{"formula": "a-In–Ga–Zn–O with cation ratio In:Ga:Zn = 2:2:1", "case": "In atom (bonded to 5 O; 3.07 Å from the defect) at interstitial H (charge -1; as H on metal; nearest metals Ga at 1.8 Å, In at 1.9 Å, Ga at 2.8 Å, In at 3.1 Å and In at 3.3 Å)", "xc": "r²SCAN", "remark": "such values missed their lab check, which had only other elements; a learned potential made the glass; usually not the lowest form at this charge", "¹¹⁵In quadrupolar coupling constant C_Q [MHz]": -202, "η (EFG)": 0.78}
{"formula": "amorphous In₂O₃ (a-In₂O₃)", "case": "In atom (with a share of the trapped electrons; neighbours O at 2.12, 2.19, 2.21 and 2.30 Å; nearest metal In at 2.99 Å; 3.92 Å from the defect) at interstitial H (charge -1; as a hydroxyl; nearest metals In at 2.6 Å, In at 2.7 Å, In at 2.7 Å, In at 3.2 Å and In at 3.2 Å)", "xc": "r²SCAN", "remark": "such values missed their lab check, which had only other elements; a learned potential made the glass; it may ionize in a larger cell; metals trap two of the electrons, and in HSE06 such forms are almost never as stable as charge +1; includes a lasting rearrangement of the glass", "¹¹⁵In quadrupolar coupling constant C_Q [MHz]": 155, "η (EFG)": 0.79}
{"formula": "a-In–Ga–Zn–O with cation ratio In:Ga:Zn = 4:1:1", "case": "In atom (bonded to 6 O; 3.83 Å from the defect) at interstitial H (charge -1; as a hydroxyl; nearest metals In at 2.3 Å, Zn at 2.4 Å, In at 2.5 Å, Zn at 2.5 Å and In at 2.7 Å)", "xc": "r²SCAN", "remark": "such values missed their lab check, which had only other elements; a learned potential made the glass; it may ionize in a larger cell; metals trap two of the electrons, and in HSE06 such forms are almost never as stable as charge +1; the sign means little, as η is near 1", "¹¹⁵In quadrupolar coupling constant C_Q [MHz]": -117, "η (EFG)": 0.97}
{"formula": "a-In–Ga–Zn–O with cation ratio In:Ga:Zn = 10:1:1", "case": "In atom (bonded to 6 O; 3.98 Å from the defect) at interstitial H (charge -1; as H on metal; nearest metals Zn at 1.8 Å, In at 2.0 Å, In at 2.1 Å, Zn at 3.2 Å and In at 3.3 Å)", "xc": "r²SCAN", "remark": "such values missed their lab check, which had only other elements; a learned potential made the glass; usually not the lowest form at this charge", "¹¹⁵In quadrupolar coupling constant C_Q [MHz]": 145, "η (EFG)": 0.62}
{"formula": "amorphous InGaZnO₄ (a-InGaZnO₄)", "case": "In atom (bonded to 5 O; 2.10 Å from the defect) at an O vacancy (charge +2; the missing O was bonded to 1 In, 1 Ga and 1 Zn; nearest metals In at 2.1 Å, Zn at 2.2 Å, Ga at 2.4 Å, Zn at 2.9 Å and Zn at 3.0 Å)", "xc": "r²SCAN", "remark": "such values missed their lab check, which had only other elements; a learned potential made the glass", "¹¹⁵In quadrupolar coupling constant C_Q [MHz]": -218, "η (EFG)": 0.40}
{"formula": "a-In–Ga–Zn–O with cation ratio In:Ga:Zn = 2:1:1", "case": "In atom (bonded to 6 O; to 5 O without the defect; 2.56 Å from the defect) at an O vacancy holding two H (charge +2; as one H on metal and a hydroxyl; the missing O was bonded to 1 In, 1 Ga and 1 Zn; nearest metals Ga at 1.8 Å, Zn at 2.1 Å, In at 2.1 Å, Ga at 3.0 Å and Zn at 3.6 Å)", "xc": "r²SCAN", "remark": "such values missed their lab check, which had only other elements; a learned potential made the glass; includes a lasting rearrangement of the glass", "¹¹⁵In quadrupolar coupling constant C_Q [MHz]": 168, "η (EFG)": 0.84}
{"formula": "In-Ga-O in the amorphous phase (In:Ga at. ratio 3:1)", "case": "In atom (bonded to 5 O; 3.64 Å from the defect) at an O vacancy holding one H (charge -1; as H on metal; the missing O was bonded to 3 In and 1 Ga; nearest metals In at 2.1 Å, Ga at 2.2 Å, In at 2.5 Å, In at 2.7 Å and In at 3.7 Å)", "xc": "LAK on r²SCAN geometries", "remark": "such values missed their lab check, which had only other elements; a learned potential made the glass; it may ionize in a larger cell; metals trap two of the electrons, and in HSE06 such forms are almost never as stable as charge +1", "¹¹⁵In quadrupolar coupling constant C_Q [MHz]": 262}
{"formula": "amorphous In-Ga-Zn oxide (In:Ga:Zn = 4:2:3)", "case": "In atom (bonded to 6 O at 2.11 to 2.34 Å), defect-free, quenched sample 3", "xc": "r²SCAN with semicore states", "remark": "such values missed their lab check, which had only other elements; a learned potential made the glass", "¹¹⁵In quadrupolar coupling constant C_Q [MHz]": -255}